Calculated properties

Cd$_{2}$OS (space group P3m1), 0.5 GPa
functional: optPBE-vdW
atomic volume: 21.3 Å^3/atom

wolframite-type nickel tungstate, +1% (001) biaxial strain
functional: hybrid DFT (HSE06)
remark: not the ground state
net magnetization: 0.33 μ_B/atom

indium iron bromide InFeBr$_{6}$ (space group P$\bar{1}$)
functional: hybrid DFT (HSE06)
heat of formation: -0.81 eV atom⁻¹

AuRaSF (space group P4/nmm)
functional: hybrid DFT (HSE06)
computed lowest direct bandgap: 1.255 eV

Nb$_{3}$Mo$_{3}$RuRh intermetallic (space group Pmm2)
functional: hybrid DFT (HSE06)
computed bandgap energy: 0.00 eV

hafnium ruthenium nitride Hf$_{2}$RuN$_{3}$ (space group Immm)
functional: PET-OMAD-S (machine-learned potential)
K$_{0}$: 252 GPa

In$_{2}$Cu$_{2}$Ag$_{2}$TiZr (space group P$\bar{4}$m2), keeping the ZrTiPd$_{2}$Cu$_{2}$In$_{2}$ lattice
functional: PBEsol+DMFT
maximum PM-phase persistent d-shell moment: 0.279 μ_B
instantaneous d-shell moment (maximum over sites): 1.703 μ_B
mass enhancement m*/m: 1.159

Ti$_{2}$Hf$_{2}$CN$_{3}$ (space group P4mm)
functional: DFT (r2SCAN)
electrical resistivity at 300 K: 27.4 μΩ·cm